The F–N complex (F_O–N_O) in ferroelectric orthorhombic HfO2 (charge -1, spin 1/2, on the O site with 3 Hf at a mean 2.10 Å and the O site with 4 Hf at a mean 2.18 Å, about C1 symmetry, nucleus: O with 3 Hf at 2.03 to 2.15 Å, 2.15 Å from the atom with the most spin) was studied in hybrid DFT (HSE06) (remark: this charge is never the stable one; the electron may be partly the host's own), where its spin-up minus spin-down p occupation in the atom's PAW sphere equals 0.021 electrons.

Ga on Mg's site next to a vacancy of Mg in MgO (Fm-3m) (charge +2, spin 3/2, about C2v symmetry, nucleus: O with 5 Mg at 2.13 to 2.23 Å, with the most spin, mean of 2 alike) was studied in hybrid DFT (HSE06), where its spin-up minus spin-down p occupation in the atom's PAW sphere equals 0.613 electrons.